Calculated properties

aluminum sulfide [No. 12], neutral antisite Al on the S sublattice (Al_S) (site 3 of 3), 60-atom cell / PBEsol / theoretical gap between filled and empty levels: 0.057 eV
Al4InBAs6 [No. 156], In-site Zn (Zn_In), 1 in 4 / PBE0-1/3 / theoretical gap between filled and empty levels: 0.000 eV
AlPtCoTi [No. 160], Pt-site Pd (Pd_Pt), 1 in 8 / PBEsol / theoretical gap between filled and empty levels: 0.000 eV
Ag2Cr2SbS6 [No. 12], Cr-site Mn (Mn_Cr), 1 in 6 / PBEsol / theoretical gap between filled and empty levels: 0.183 eV / theoretical widest gap near the Fermi level: 0.207 eV
CoRb2I4 [No. 11], neutral I vacancy defect (Vac_I) (site 1 of 3), 28-atom cell / HSE06 / theoretical gap between filled and empty levels: 1.447 eV / net spin moment of the cell: 11 μB / largest spin moment on one atom: 2.545 μB
Sn2Pb3MgS6 [No. 156] / PBEsol / theoretical gap between filled and empty levels: 0.000 eV
NbTe4 [C2/c], Pd substituting for Nb, 1 in 6 / vdW-DF3-opt1 / theoretical gap between filled and empty levels: 0.000 eV
VScO3 [No. 62] / HSE06 / theoretical gap between filled and empty levels: 2.439 eV / largest spin moment on one atom: 1.615 μB
H2VO3 [No. 15], vanadium-site Ta (Ta_V), 25% Ta / HSE06+D3(BJ) / theoretical gap between filled and empty levels: 0.000 eV / net spin moment of the cell: 4 μB / largest spin moment on one atom: 1.124 μB
Hg4Zn3Se2Te5 [Cm] / HSE06 / theoretical gap between filled and empty levels: 0.065 eV
K2BaThS4 [P2/m], Sb substituting for S (next to 2 Ba, 3 K and 1 Th), 1 in 16 / HSE06 / theoretical gap between filled and empty levels: 1.018 eV / net spin moment of the cell: 1 μB / largest spin moment on one atom: 0.493 μB
Pt2SnS2Se4 [No. 156] / HSE06+D3(BJ) / theoretical gap between filled and empty levels: 0.191 eV
ZnBaS2O8 [No. 147], neutral S vacancy defect (Vac_S), 36-atom cell / PBEsol / theoretical gap between filled and empty levels: 1.517 eV
SnGe9Si6 [No. 160], neutral Ge vacancy defect (Vac_Ge) (site 8 of 9), 48-atom cell / WC / theoretical gap between filled and empty levels: 0.000 eV
V3Ba2O9 [No. 4], Ba-site K (K_Ba) (10-fold site), 1 in 4 / HISS / theoretical gap between filled and empty levels: 3.156 eV / net spin moment of the cell: 1 μB / largest spin moment on one atom: 0.782 μB
AlGa5As4Sb2 [No. 25], neutral antisite Al on the As sublattice (Al_As) (site 1 of 4), 24-atom cell / PBEsol / theoretical gap between filled and empty levels: 0.000 eV
SnGe4SiN8 [No. 82], Ge-site In (In_Ge), 1 in 8 / r2SCAN0 / theoretical gap between filled and empty levels: 2.616 eV / net spin moment of the cell: 1 μB / largest spin moment on one atom: 0.652 μB
Mn2InTaO6 [R3], neutral Mn-on-In antisite, 40-atom cell / HSE06 / theoretical gap between filled and empty levels: 2.036 eV / net spin moment of the cell: 6 μB / largest spin moment on one atom: 4.561 μB
Mo2STe3 [No. 187], Mo-site Fe (Fe_Mo) (site 1 of 3), 1 in 12 / r²SCAN (remark: doubtful: the moment doesn't fit the electron count, so bands are partly filled on this k-mesh) / theoretical gap between filled and empty levels: 0.000 eV
FeCaTeO6 [No. 149], neutral native O interstitial (O_i), 27-atom cell / HSE06 / theoretical gap between filled and empty levels: 1.208 eV / net spin moment of the cell: 8 μB / largest spin moment on one atom: 1.881 μB
InGa2Al4N7 [R3m], C substituting for N (site 5 of 7), 1 in 21 / HSE06 / theoretical gap between filled and empty levels: 0.000 eV / largest spin moment on one atom: 0.300 μB
Pb19Sn2S15Se6 [No. 1], close pair / PBEsol / theoretical gap between filled and empty levels: 0.053 eV
LiHg23Se12Te12 [Cm] / HSE06 / theoretical gap between filled and empty levels: 0.000 eV
copper metasilicate [No. 51], Si-site Sn (Sn_Si), 25% Sn / GAM (remark: not the ground state) / theoretical gap between filled and empty levels: 0.136 eV